First-principles data

compound	space group	case	method	calculated band gap Eg [eV]
In5AlP4As2	P3m1	-2% biaxial strain parallel to (0001)	LDA	0.35